Calculated properties

AlGaSc₃N₅ (0 1 0) [No. 44] (8.8 Å thick film) was studied in r2SCAN+D3(BJ)-ATM, where its calculated smallest direct gap equals 1.227 eV.
Within PET-MAD-S 1.6 (machine-learned potential), Hg₂SnZnPb₄Te₈ [No. 12] is found to have a formation energy of -0.32 eV per atom.
Within DFT-r2SCAN, F substituting for N (site 2 of 2) in Sc5MoN6 [C2/m] (1 in 18) is found to have a substitution energy of -1.79 eV.
Within WC, a thin film exposing the (110) face of CdPd (thickness ~11 Å, Hg replacing the outermost Cd atoms) (remark: doubtful) is found to have a work function of 4.45 eV.
Within PBEsol+SOC, TmMg (1 1 0) [No. 221] (5.4 Å thick film) is found to have a surface energy of 0.80 J/m².
NiY₂As₂ (11-20) [No. 194] (8.1 Å thick film) was studied in PET-OMat-S (machine-learned potential), where its surface energy equals 1.27 J/m².
Within PBEsol+DMFT, ScRu2Ga2 [P4/mbm] is found to have a largest lasting moment of a d shell in the paramagnet of 0.062 μB, a largest instantaneous moment of a d shell of 1.463 μB and a mass enhancement of the quasiparticles of 1.140.
Within HSE12s, FeY₂C₂ (0 0 1) [No. 12] (22.5 Å thick film) (remark: doubtful: it includes the strain energy of another functional's geometry) is found to have a surface energy of 1.95 J/m².
NaBC [No. 187] was studied in DFT-PBEsol, where its elastic constant C33 equals 220.5 GPa, its elastic constant C44 equals 47.55 GPa, its Poisson's ratio (Hill average) equals 0.186, its longitudinal speed of sound in a polycrystal equals 10.35 km/s, its transverse speed of sound in a polycrystal equals 6.423 km/s and its elastic Debye temperature equals 997.3 K.
Zn₂Pd₆B (1 1 1) [No. 225] (18.3 Å thick film) was studied in DFT-r2SCAN, where its work function equals 4.73 eV.
La2Pt2Mg [P4/mbm] was studied in DFT (LDA), where its elastic constant C33 equals 136.7 GPa, its elastic constant C44 equals 37.45 GPa, its highest zone-centre vibration of the computed cell equals 206.1 cm⁻¹, its Poisson's ratio (Hill average) equals 0.351, its longitudinal speed of sound in a polycrystal equals 3.604 km/s and its transverse speed of sound in a polycrystal equals 1.728 km/s.
Within DFT (LDA), a thin film exposing the (110) face of Fe₂Ge (thickness ~11 Å, Ru replacing the outermost Fe atoms) is found to have a work function of 4.61 eV.
Ba₃As₂S₈ [No. 164] was studied in DFT-PBEsol, where its volume equals 25.9 Å³ per atom.
A nanosheet of ordered ZrS₁.₇₅Se₀.₂₅ [No. 8] (3-layer) was studied in TASK, where its electron effective mass equals 0.54 electron masses.
Substitutional gallium on the zinc site (Ga_Zn) in AlZnCuPd [No. 99] (1 of 8 replaced) was studied in DFT-r2SCAN, where its substitution energy equals 0.06 eV.
Substitutional cadmium on the zinc site (Cd_Zn) in ZnCo₂ScGe₂ [No. 164] (1 of 6 replaced) was studied in r2SCAN+rVV10, where its density of states within about 0.4 eV of the Fermi level equals 0.629 states/eV per atom.
Within HSE12s, Hf2VS3Se3 [Cm] is found to have a largest spin moment on one atom of 1.845 μB.
Neutral interstitial tellurium (Teᵢ) in MoTiW₂Te₈ [No. 187] (periodic cell with 36 atoms) was studied in r2SCAN+rVV10 (remark: doubtful: the cells may differ in a second way, such as a distortion that only some of them made, so their differences needn't come from the stated change), where its largest shift of a host atom equals 1.937 Å.
As substituting for O (next to 2 Ge and 1 Si) in GeSiO4 [Cmmm] (1 in 32) was studied in r2SCAN+rVV10, where its substitution energy equals 10.44 eV.
Within rev-vdW-DF2, Ag₂Ti (10-11) [No. 191] (11.1 Å thick film) is found to have a density of states within about 0.2 eV of the Fermi level of 0.942 states/eV per atom.
Zn₂RhIr₂Y₃Mg (0 1 0) [No. 38] (18.5 Å thick film) was studied in SG4, where its density of states within about 0.2 eV of the Fermi level equals 0.452 states/eV per atom.
AgPd₃ (1 1 1) [No. 221] (6.8 Å thick film) was studied in DFT-PBEsol (remark: doubtful), where its density of states within about 0.2 eV of the Fermi level equals 1.412 states/eV per atom.
Within DFT-PBEsol, substitutional vanadium on the chromium site in WCrN₂ [No. 8] (1 of 8 replaced) is found to have a density of states within about 0.4 eV of the Fermi level of 0.474 states/eV per atom, a spin polarisation near the Fermi level of 1.15 %, a net spin moment of the cell of 1.29 μB and a largest spin moment on one atom of 2.191 μB.
Within optPBE-vdW, substitutional copper on the silver site (Cu_Ag) in AgRhTe₄ [No. 10] (1 of 4 replaced) (remark: doubtful: it includes the strain energy of another functional's geometry) is found to have a substitution energy of -0.07 eV.